Computed values

We ran RPBE on cadmium telluride (CdTe) (space group F-43m) (compressed along the [111] axis, cell otherwise free to relax) and found that its compressive true stress σ_true at 0.8% compressive strain is 0.36 GPa, its compressive true stress σ_true at 2% compressive strain is 0.91 GPa, its compressive true stress σ_true at 4% compressive strain is 1.75 GPa, its compressive true stress σ_true at 6% compressive strain is 2.59 GPa, its compressive true stress σ_true at 8% compressive strain is 3.39 GPa and its compressive true stress σ_true at 10% compressive strain is 4.13 GPa.
We ran PBEsol on the Co-Al compound CoAl (space group Pm-3m) (compressed along the [100] axis, cell otherwise free to relax) (remark: past the first instability in r2SCAN) and found that its compressive true stress σ_true at 8% compressive strain is 28.2 GPa, its compressive true stress σ_true at 10% compressive strain is 38.3 GPa, its compressive true stress σ_true at 12% compressive strain is 49.6 GPa, its compressive true stress σ_true at 14% compressive strain is 62.5 GPa, its compressive true stress σ_true at 16% compressive strain is 76.1 GPa and its compressive true stress σ_true at 18% compressive strain is 89.1 GPa.
We ran RPBE on niobium nitride (NbN) (space group Fm-3m) (compressed along the [111] axis, cell otherwise free to relax) (remark: in r2SCAN the structure is unstable, or nearly so, even before it's strained) and found that its compressive true stress σ_true at 0.8% compressive strain is 1.44 GPa, its compressive true stress σ_true at 2% compressive strain is 3.87 GPa, its compressive true stress σ_true at 4% compressive strain is 9.13 GPa, its compressive true stress σ_true at 6% compressive strain is 15.1 GPa, its compressive true stress σ_true at 8% compressive strain is 20.5 GPa and its compressive true stress σ_true at 10% compressive strain is 25.6 GPa.